{"compound": "Sc2PbTiO6", "space_group": "R3", "method": "SOGGA", "calculated bandgap energy [eV]": 2.48}
{"compound": "Sn₃Pt₂Sc₃", "space_group": "P6̄2m", "method": "GGA-PBEsol", "remark": "without LO-TO splitting", "highest Γ-point phonon frequency [cm-1]": 239}
{"compound": "PdB₄", "space_group": "R3̄m", "method": "TM", "volume [Å³ per atom]": 8.1}
{"compound": "SnCd₂Mg", "space_group": "P4/mmm", "system": "fixed MgAg₂Sn cell", "method": "r²SCAN", "mean density of states in a window of roughly ±0.2 eV centred on E_F [states/eV per atom]": 0.301, "mean Fermi velocity ⟨v_F⟩ [10⁵ m/s]": 13.16}
{"compound": "Zn₂SeTe", "space_group": "P3m1", "method": "SG4", "incompressibility [GPa]": 56}
{"compound": "Cs2SeF2Cl4", "space_group": "I4/mmm", "method": "HSE", "calculated bandgap energy [eV]": 3.56}
{"compound": "Y₄La", "space_group": "I4/m", "method": "HSE", "remark": "doubtful: it includes the strain energy of another functional's geometry", "formation enthalpy [eV/atom]": 0.06}
{"compound": "SnSbO2I", "space_group": "I4mm", "method": "SevenNet-0 (machine-learned potential)", "volume [Å³ per atom]": 22.4}